[r2SCAN] hexagonal GaN, P(i) defect, at the energy minimum of the migration path (remark: not checked against measurements): lowest diagonal component of the elastic dipole tensor in its principal axes, for charge state +3 and a Fermi level at the valence band edge (positive if it swells the crystal) = 21.9 eV, second-largest principal value of the elastic dipole tensor Pij at q = +3 with the Fermi level at the valence band edge (positive sign for expansion) = 21.9 eV, largest elastic dipole eigenvalue at charge +3, Fermi energy at the valence-band maximum (positive if the lattice expands) = 28.9 eV
[HSE06] m-ZrO2, C(O)-H(i) complex, energetically preferred configuration in each charge state (remark: not checked against measurements): lowest diagonal component of the elastic dipole tensor in its principal axes, for charge state -1 and a Fermi level at the valence band edge (positive if it swells the crystal) = 4.4 eV, second-largest principal value of the elastic dipole tensor Pij at q = -1 with the Fermi level at the valence band edge (positive sign for expansion) = 9.2 eV, largest elastic dipole eigenvalue at charge -1, Fermi energy at the valence-band maximum (positive if the lattice expands) = 11.4 eV
[HSE06] 4H-SiC in P63mc, Ti(Si) defect, energetically preferred configuration in each charge state (remark: not checked against measurements): lowest eigenvalue of the elastic dipole tensor in charge state 0 (positive for lattice expansion) = 4.9 eV, second-largest principal component of the elastic dipole tensor for charge state 0 (positive if the defect expands the lattice) = 8.8 eV, highest principal component of the elastic dipole tensor, P_max (charge state 0, positive for expansion of the host) = 8.8 eV
[HSE06] B1 MgO, N(O)-V(Mg) complex, energetically preferred configuration in each charge state (remark: the supercell may bias an open shell's anisotropy; not checked against measurements): lowest diagonal component of the elastic dipole tensor in its principal axes, for charge state +1 and a Fermi level at the valence band edge (positive if it swells the crystal) = 3.1 eV, second-largest principal value of the elastic dipole tensor Pij at q = +1 with the Fermi level at the valence band edge (positive sign for expansion) = 10.0 eV, largest elastic dipole eigenvalue at charge +1, Fermi energy at the valence-band maximum (positive if the lattice expands) = 11.6 eV
[HSE06] diamond cubic Si in Fd-3m, B(Si)-Mn(i) complex, energetically preferred configuration in each charge state: lowest eigenvalue of the elastic dipole tensor in charge state 0 (positive for lattice expansion) = -8.0 eV, second-largest principal component of the elastic dipole tensor for charge state 0 (positive if the defect expands the lattice) = -6.0 eV, highest principal component of the elastic dipole tensor, P_max (charge state 0, positive for expansion of the host) = -4.8 eV
[r2SCAN] monoclinic HfO2 in P21/c, N(O)-V(O) complex, energetically preferred configuration in each charge state (remark: not checked against measurements): lowest diagonal component of the elastic dipole tensor in its principal axes, for charge state +1 and a Fermi level at the valence band edge (positive if it swells the crystal) = -3.0 eV, second-largest principal value of the elastic dipole tensor Pij at q = +1 with the Fermi level at the valence band edge (positive sign for expansion) = 2.1 eV, largest elastic dipole eigenvalue at charge +1, Fermi energy at the valence-band maximum (positive if the lattice expands) = 3.6 eV
[DD-r2SCAN] bixbyite In2O3 in Ia-3, N on O's site next to interstitial H, in its lowest form at each charge (remark: the pair may not be bound; the supercell may bias an open shell's anisotropy; not checked against measurements): lowest diagonal component of the elastic dipole tensor in its principal axes, for charge state +3 and a Fermi level at the valence band edge (positive if it swells the crystal) = 10.2 eV, second-largest principal value of the elastic dipole tensor Pij at q = +3 with the Fermi level at the valence band edge (positive sign for expansion) = 15.1 eV, largest elastic dipole eigenvalue at charge +3, Fermi energy at the valence-band maximum (positive if the lattice expands) = 19.3 eV
[r2SCAN] monoclinic HfZrO4 (hafnium zirconium oxide) in Pc, Mn(i) defect, atomically ordered alloy, minimum-energy site along the migration pathway (remark: a rival form or path lies close; the supercell may bias an open shell's anisotropy; not checked against measurements): lowest diagonal component of the elastic dipole tensor in its principal axes, for charge state +3 and a Fermi level at the valence band edge (positive if it swells the crystal) = 13.2 eV, second-largest principal value of the elastic dipole tensor Pij at q = +3 with the Fermi level at the valence band edge (positive sign for expansion) = 16.0 eV, largest elastic dipole eigenvalue at charge +3, Fermi energy at the valence-band maximum (positive if the lattice expands) = 33.0 eV
[HSE06] α-quartz SiO2 in P3221, interstitial Si, in its lowest form at each charge (remark: a doubtful state; the supercell may bias an open shell's anisotropy; depends on the cell's size; not checked against measurements): lowest diagonal component of the elastic dipole tensor in its principal axes, for charge state +1 and a Fermi level at the valence band edge (positive if it swells the crystal) = -5.9 eV, second-largest principal value of the elastic dipole tensor Pij at q = +1 with the Fermi level at the valence band edge (positive sign for expansion) = 7.4 eV, largest elastic dipole eigenvalue at charge +1, Fermi energy at the valence-band maximum (positive if the lattice expands) = 17.9 eV
[DD-r2SCAN] wurtzite BeO, V(Be)-V(O) complex, energetically preferred configuration in each charge state (remark: not checked against measurements): lowest diagonal component of the elastic dipole tensor in its principal axes, for charge state -2 and a Fermi level at the valence band edge (positive if it swells the crystal) = -3.7 eV, second-largest principal value of the elastic dipole tensor Pij at q = -2 with the Fermi level at the valence band edge (positive sign for expansion) = 7.2 eV, largest elastic dipole eigenvalue at charge -2, Fermi energy at the valence-band maximum (positive if the lattice expands) = 7.2 eV
[PBEsol] wurtzite ZnO in P63mc, interstitial Mn, in the lowest form on its migration path (remark: a rival form or path lies close; the supercell may bias an open shell's anisotropy; not checked against measurements): lowest diagonal component of the elastic dipole tensor in its principal axes, for charge state +2 and a Fermi level at the valence band edge (positive if it swells the crystal) = 14.5 eV, second-largest principal value of the elastic dipole tensor Pij at q = +2 with the Fermi level at the valence band edge (positive sign for expansion) = 16.4 eV, largest elastic dipole eigenvalue at charge +2, Fermi energy at the valence-band maximum (positive if the lattice expands) = 18.3 eV
[r2SCAN] monoclinic InGaZnO4 (indium gallium zinc oxide) in P2/m, Hf(Ga) defect, ordered-cation model, ground-state structure for each q (remark: not checked against measurements): lowest diagonal component of the elastic dipole tensor in its principal axes, for charge state +1 and a Fermi level at the valence band edge (positive if it swells the crystal) = 8.3 eV, second-largest principal value of the elastic dipole tensor Pij at q = +1 with the Fermi level at the valence band edge (positive sign for expansion) = 8.3 eV, largest elastic dipole eigenvalue at charge +1, Fermi energy at the valence-band maximum (positive if the lattice expands) = 16.4 eV